First-principles data

Task: estimate the r²SCAN+rVV10 result for Cu5S4 (space group #156).
Answer: density 5.09 g/cm³, energy above competing phases 44 meV/atom, cohesive energy 3.90 eV/atom and states at Fermi level 0.25 per eV per atom

Q: What does DFT (r2SCAN) give for V5W5Si6 (space group #8)?
A: The formation energy is -0.41 eV/atom.